Within r²SCAN+U, Hg3MoSe2F6 [P-1, triclinic] is found to have an electron effective mass me* (7° off the b-axis) of 0.52 mₑ, an effective mass of electrons along the ab-plane normal of 0.65 mₑ and an electron effective mass in a direction tilted 7 degrees from the a axis of 1.0 mₑ. RbCuMgF6 [Imma, orthorhombic] was studied in r2SCAN meta-GGA, where its conduction-band effective mass along b equals 2.0 mₑ.